Computed values

Crystal; Space group; Case; Method; Remark; Result
hexagonal CuMoNi; P-6m2, no. 187; -; EAM (force field); -; "elastic constant C44 23.63 GPa; Poisson's ratio (Hill average) 0.340; longitudinal speed of sound in a polycrystal 4.562 km/s; transverse speed of sound in a polycrystal 2.244 km/s; elastic Debye temperature 314.8 K"
orthorhombic O3PtSr; Cmcm, no. 63; neutral H in an interstitial position, 30 atoms/cell; LAK; -; "theoretical widest gap near the Fermi level 0.770 eV; theoretical gap between filled and empty levels 0.284 eV"
rhombohedral Co6Ru; R-3, no. 148; (10-11) facet, 12.4 Å thick layer; r²SCAN; -; work function 4.5 eV
orthorhombic AlHf2Pt2Sb; Fdd2, no. 43; neutral missing Hf atom, 24 atoms per supercell, pure elements as reference; r2SCAN+rVV10; doubtful: it includes the strain energy of another functional's geometry; formation energy 4.7 eV
hexagonal F14Sr4Zn3; P-62m, no. 189; O substituting for F (site 4 of 4), 1 out of 28; r²SCAN; -; "net spin moment of the cell 1 μB; largest spin moment on one atom 0.445 μB"
monoclinic AgCdGaTe3; Cm, no. 8; -; r2SCAN+D3(BJ); -; electron effective mass 0.07 m_e
CsCl-type cobalt aluminide; -; Li substituting for Co, 1 out of 16; DFT-LDA; -; density of states within about 0.4 eV of the Fermi level 0.455 states/eV per atom
monoclinic arsenic trioxide (As2O3); C2, no. 5; 2D form, 3 layers thick; r2SCAN+D3(BJ); -; electron affinity 2.2 eV
tetragonal Al4Ir3Pt; P4/mmm, no. 123; neutral Al on the Pt site, 32 atoms/cell; r²SCAN; -; "mean outward shift of the defect site's first shell of neighbours 0.036 Å; largest shift of a host atom 0.108 Å"
tetragonal P2Ru2Sc; I4/mmm, no. 139; -; PBEsol+DMFT; -; "largest lasting moment of a d shell in the paramagnet 0.027 μB; largest instantaneous moment of a d shell 1.427 μB; mass enhancement of the quasiparticles 1.065"
rhombohedral AgF2Ni; R-3m, no. 166; (11-20) facet, 7.3 Å thick layer; GGA-PBEsol; -; magnetic moment 0.5 μB/atom
orthorhombic Ag4Ca3Sr; Pmm2, no. 25; neutral missing Ag atom (next to 2 Ag, 5 Ca and 2 Sr), 32 atoms/cell; HSE; -; density of states within about 0.4 eV of the Fermi level 0.488 states/eV per atom
tetragonal BCo2ScSi; I4mm, no. 107; (100) facet, 7.2 Å thick layer; GGA-PBEsol; -; density of states within about 0.2 eV of the Fermi level 0.649 states/eV per atom
trigonal Al2ScSi2; P-3m1, no. 164; (11-20) facet, 10.3 Å thick layer; SCAN+rVV10; doubtful: it includes the strain energy of another functional's geometry; surface energy 1.3 J/m2
orthorhombic NiSi11Zr12; Imm2, no. 44; -; r²SCAN; -; density of states within about 0.4 eV of the Fermi level 0.420 states/eV per atom
monoclinic Al2Ca3Ge4; C2/m, no. 12; (110) facet, 11.5 Å thick layer; r²SCAN; -; "mean distance to the nearest neighbour 2.682 Å; distance between the film's outermost nuclei 10.46 Å; shortest distance between two atoms 2.476 Å"